DFT results

At the GGA-PBEsol level, a neutral Au-on-Ga antisite defect (Au_Ga) in Sr2Au3Ga [Pmm2, no. 25] (periodic cell with 24 atoms) shows a density of states within about 0.4 eV of the Fermi level of 0.493 states/eV per atom.

At the HSE level, Sn5Ge2Si5 [Pm, no. 6] (remark: doubtful) shows a density of states within about 0.4 eV of the Fermi level of 0.050 states/eV per atom.

According to DFT-LDA, a Sb substitutional (Sb_Bi) in rhombohedral Bi [R-3m, no. 166] (1 of 32 replaced) (remark: doubtful) has a density of states within about 0.4 eV of the Fermi level of 0.190 states/eV per atom.

According to r²SCAN+rVV10, a substitutional Ti impurity at the Hf site (Ti_Hf) (10-fold site) in Hf3Te2 [I4/mmm, no. 139] (6.67% Ti-doped) has a density of states within about 0.4 eV of the Fermi level of 0.556 states/eV per atom.

According to HISS, a substitutional Cd impurity at the Cu site (Cd_Cu) (site 2 of 5) in Co3Ag4Cu5 [P3m1, no. 156] (20% Cd-doped) has a density of states within about 0.4 eV of the Fermi level of 0.237 states/eV per atom, a spin polarisation near the Fermi level of -7.62 % and a largest spin moment on one atom of 2.393 μB.

At the HSE level, Bi substituting for Te in CuGa2Te4 [P-42m] (1 in 16) shows a density of states within about 0.4 eV of the Fermi level of 0.324 states/eV per atom.

According to MS-B86bl, MoAl4 [Cm, no. 8] has a density of states within about 0.4 eV of the Fermi level of 0.355 states/eV per atom.

According to AM05, a neutral O interstitial in Ca2Cu3AlGe4 [P-4m2] (30-atom cell) has a density of states within about 0.4 eV of the Fermi level of 0.294 states/eV per atom.

At the r²SCAN+D3(BJ) level, a substitutional O impurity at the N site (O_N) in Nb5C4N [R-3m, no. 166] (1 of 4 replaced) shows a density of states within about 0.4 eV of the Fermi level of 0.363 states/eV per atom.

According to GGA-PBEsol, a substitutional S impurity at the C site (S_C) in 211 MAX phase V2AlC (1 of 8 replaced) has a density of states within about 0.4 eV of the Fermi level of 0.591 states/eV per atom.

At the HSE level, a neutral Fe-on-Cu antisite in Ba3Cu2Fe2O5Se2 [I4/mmm] (28-atom cell) (remark: not the ground state) shows a density of states within about 0.4 eV of the Fermi level of 0.106 states/eV per atom, a spin polarisation near the Fermi level of -99.99 %, a net spin moment of the cell of 23 μB and a largest spin moment on one atom of 3.955 μB.

According to r²SCAN, a neutral Nb vacancy defect (Vac_Nb) (next to 12 Fe and 4 Nb) in YNb3Fe8 [P3m1, no. 156] (periodic cell with 36 atoms) has a density of states within about 0.4 eV of the Fermi level of 0.763 states/eV per atom, a spin polarisation near the Fermi level of 1.09 %, a net spin moment of the cell of 45.36 μB and a largest spin moment on one atom of 2.667 μB.

According to r²SCAN, HfNb6MoN8 [Pmm2, no. 25] has a density of states within about 0.4 eV of the Fermi level of 0.239 states/eV per atom.

At the r²SCAN+rVV10 level, FeNi4 [R-3m, no. 166] shows a density of states within about 0.4 eV of the Fermi level of 1.001 states/eV per atom, a spin polarisation near the Fermi level of -72.05 % and a largest spin moment on one atom of 2.888 μB.

At the optB86b-vdW level, a neutral Mo vacancy defect (Vac_Mo) in ZrWMo2S8 [P-6m2, no. 187] (periodic cell with 36 atoms) shows a density of states within about 0.4 eV of the Fermi level of 0.188 states/eV per atom.

At the HISS level, a substitutional Cd impurity at the Mo site (Cd_Mo) in A15 Mo3Ir (1 of 24 replaced) shows a density of states within about 0.4 eV of the Fermi level of 0.620 states/eV per atom.